Simulation summary

- LiCeZr2N4 (Cmcm): DFT (r2SCAN) mean Bader charge on lithium atoms 0.83 e, mean Bader charge on cerium atoms 1.92 e, mean Bader charge on zirconium atoms 2.27 e, mean Bader charge on nitrogen atoms -1.82 e
- tetragonal BeP2 (P41212): HSE06+SOC undoped electrical conductivity over relaxation time along the a axis at 900 K 1.9e-05 ×10¹⁸ per Ω m s, undoped conductivity σ along lattice vector c divided by scattering time τ at 900 K 3.2e-05 ×10¹⁸ per Ω m s
- rhombohedral ordered Mg0.5Hg0.5I (R-3m): r²SCAN+rVV10 Vzz at the Hg nucleus -0.70 ×10²¹ V/m², EFG asymmetry parameter η at the Hg site 0.00
- orthorhombic BaYCuTe2Se (Cmcm), tellurium-site vacancy (VTe): hybrid DFT (HSE06) (remark: further charges may be stable) (+2/+1) double donor level above the valence band 0.83 eV, (+2/+1) double donor level below the conduction band 0.44 eV, (+1/0) donor level above the valence band 0.94 eV, (+1/0) donor level below the conduction band 0.33 eV
- Ru3Ir (Pmmn): DFT (r2SCAN) Vzz at the Ir nucleus -1.98 ×10²¹ V/m², EFG asymmetry parameter η at the Ir site 0.15, Ir quadrupolar coupling constant CQ (absolute value) 39.0 MHz, highest pure quadrupole resonance frequency of iridium 19.6 MHz
- rhombohedral Na3AuS2 (R-3c): DFT (r2SCAN) electron effective mass including polaronic renormalisation 0.98 m_0
- monoclinic FeCr2S4 (C2/m): DFT (r2SCAN) mean Bader charge on iron atoms 1.15 e, mean Bader charge on chromium atoms 1.39 e, mean Bader charge on sulfur atoms -0.98 e
- rhombohedral Ba2EuTaO6 (R-3), calculated at 300 K: DFT (r2SCAN) median mean free path of heat-carrying phonons 2.0 nm, median speed of heat-carrying phonons 1.9 km s⁻¹, τ_median of heat-conducting phonons 1.3 ps
- monoclinic Na2LiRhO4 (P2/m): r²SCAN+SOC Rh orbital moment for magnetization along [1 0 0.93] 0.027 μB
- cuprite Cu2O, substitutional fluorine on the oxygen site (FO): r²SCAN with HSE06 band edges (+1/0) donor level above the valence band 0.26 eV, (+1/0) donor level below the conduction band 1.77 eV
- amorphous Si88La12 oxynitride with 63% N: r²SCAN+U with HSE06's shift (remark: a learned potential made the glass) computed Tauc band gap 4.640 eV, refractive index at 633 nm 1.909
- In0.25Al0.5Ga0.25N/AlxGa1−xN (x = 0.6875) heterostructure, strained to GaN (0001): HSE06+SOC (remark: this method failed a lab check: barrier for holes) valence band offset (In0.25Al0.5Ga0.25N relative to Al0.6875Ga0.3125N) 0.274 eV
- Na4EuSi2Se6 (C2): r²SCAN+U Weiss constant θ 0.015 K
- Bi2Te3/MoSSe vdW heterojunction: r²SCAN+rVV10 interface dipole (ID) -0.006 eV
- rhombohedral Pd2AuSn4 (R-3m): DFT (r2SCAN) Au quadrupolar coupling constant CQ (absolute value) 258 MHz, highest pure quadrupole resonance frequency of gold 129 MHz
- BaAu2Ge2 (I4/mmm): DFT (r2SCAN) Vzz at the Au nucleus -1.23 ×10²¹ V/m², EFG asymmetry parameter η at the Au site 0.00
- tetragonal Zr4CoP (P4/mcc): r²SCAN+SOC μ_orb of Zr (spins ∥ c) -0.004 μB, μ_orb of Co (spins ∥ c) 0.031 μB
- SiO2(101) [P41212] on a rhombohedral BiI3(01-12) substrate: r²SCAN+rVV10 with HSE06 band edges (remark: this method missed its lab check) conduction band offset (SiO2 relative to BiI3) 3.23 eV
- MgGa2Se2S2 (R-3m): r²SCAN+SOC intrinsic S at T = 900 K (DOS scattering model) -976 μV K⁻¹
- Tl2CuAuCl6 (I4/mmm): r²SCAN shifted to the HSE06 gap+SOC refractive index at 589 nm 1.41
- hexagonal Au3Bi (P63/mmc), Mössbauer hyperfine parameters of 197Au: DFT (r2SCAN) quadrupole splitting ΔEQ of Au -1.01 mm/s, Vzz at the Au nucleus -9.13 ×10²¹ V/m², EFG asymmetry parameter η at the Au site 0.50
- low-temperature Ru2Ge3, conduction-band electrons: hybrid DFT (HSE06) maximum PF/τ at room temperature 12 ×10¹⁰ W/(m K² s), maximum PF/τ at 600 K 28 ×10¹⁰ W/(m K² s)
- orthorhombic Ca2Si(100)/rhombohedral B(10-11) interface: r²SCAN+rVV10 ideal work of separation 2.27 J/m², dipole-induced potential shift at the interface -2.60 eV
- orthorhombic CsLu7S11 (Cmce), r2SCAN+rVV10 optimized structure: G0W0 from r²SCAN computed min. direct gap 3.50 eV
- triclinic K2EuCuCl6 (P-1): r²SCAN+U+rVV10 enthalpy of formation -1.97 eV atom⁻¹
- tetragonal YCr2Si2 (I4/mmm): r²SCAN+SOC μ_orb of Cr (spins ∥ c) -0.011 μB, orbital moment of Cr for a-axis magnetisation -0.012 μB
- Ag2U3S8 (C2/m): r²SCAN+rVV10 band center ε_3p − E_VBM of occupied S states -2.92 eV
- rhombohedral SrNi2TeO6 (R3): r²SCAN+U u_rms of O along c at 298 K 0.085 angstrom, O RMS displacement ⊥ c at 298 K 0.079 angstrom
- rhombohedral Mn4CrS8 (R-3m): r²SCAN+SOC magnetocrystalline anisotropy constant -0.030 MJ/m³, MAE -0.0089 meV per magnetic atom
- BaMg2Pb2 (P4/nmm): HSE06+SOC intrinsic Seebeck coefficient at room temperature -18 μV K⁻¹
- cubic InSb(110) on an orthorhombic BiInO3(100) substrate: r²SCAN+rVV10 with HSE06 band edges (remark: this method missed its lab check) conduction band offset (InSb relative to BiInO3) -1.41 eV
- Cu2MoTe4 (I-42m): HSE06+SOC intrinsic Seebeck coefficient at 600 K 271 μV K⁻¹, intrinsic Seebeck coefficient at 900 K 203 μV K⁻¹